DFT results

WMg2CaN4 (space group Pmn21), evaluated at temperature T = 300 K by r²SCAN -> lattice contribution to the thermal conductivity 17 W m⁻¹ K⁻¹, kL (no isotope scattering) 18 W m⁻¹ K⁻¹, κ_lat (grain size 100 nm) 8.3 W m⁻¹ K⁻¹, thermal diffusivity α (lattice only) 8.0 mm²/s, volumetric specific heat at constant volume 2.15 MJ/(m³ K), heat-capacity-weighted mean anharmonic linewidth relative to frequency (%) 0.98
GaInCu2Te4 (space group I-42m), mobile holes (h⁺) by HSE06 with spin–orbit coupling -> maximum PF/τ at 300 K 5.0 ×10¹⁰ W/(m K² s), maximum PF/τ at 600 K 15 ×10¹⁰ W/(m K² s), maximum PF/τ at 900 K 32 ×10¹⁰ W/(m K² s)
MoCa3O6 (space group C2/m), conduction-band electrons by HSE06 with spin–orbit coupling -> thermoelectric power (TEP) at 300 K with doping of 1e+18 per cubic centimetre -576 μV/K, thermoelectric power (TEP) at 300 K with doping of 1e+19 per cubic centimetre -380 μV/K, thermoelectric power (TEP) at 300 K with doping of 1e+20 per cubic centimetre -202 μV/K, thermoelectric power (TEP) at 300 K with doping of 1e+21 per cubic centimetre -92 μV/K
DyNaS2 (space group R-3m) by r²SCAN -> ε∞ 4.81, ionic permittivity 7.92, refraction index 2.19, birefringence δ 0.271, below-bandgap Fresnel reflectance 0.140, optical polarizability 12.1 Å³ per formula unit
KTl(CN)4 (space group I41/a) by r²SCAN -> frequency of the highest phonon mode 2243 cm-1, average phonon frequency ⟨ω⟩ 457 cm-1, Debye temperature from the mean phonon frequency 878 K, maximum phonon gap 1876 cm-1, zero-point vibrational energy (ZPVE) 85.1 meV per atom, constant-volume specific heat (Cv, 298 K) 0.572 J/g·K
NaRbS (space group P4/nmm) by r²SCAN+rVV10 -> E_f -1.30 eV per atom
KHgF3 (space group Pm-3m), electrons by r²SCAN with spin–orbit coupling (remark: The undoped crystal's own electrons and holes change the coefficient by 10 μV/K or more up to 10¹⁸ per cm³ at 900 K, and the second set's often at heavier doping and lower temperature too. Those values hang on the gap, and on giving electrons and holes the same relaxation time. r2SCAN usually makes a gap too narrow. HSE06 gives these bands a gap of 2.16 eV) -> thermoelectric power (TEP) at 300 K with doping of 1e+18 per cubic centimetre -370 μV/K, thermoelectric power (TEP) at 300 K with doping of 1e+19 per cubic centimetre -183 μV/K, thermoelectric power (TEP) at 300 K with doping of 1e+20 per cubic centimetre -53 μV/K
IrLaP (space group I41md) by PBEsol with spin–orbit coupling -> plasma energy ħω_p along a 3.0 eV, plasma energy along the c axis 2.6 eV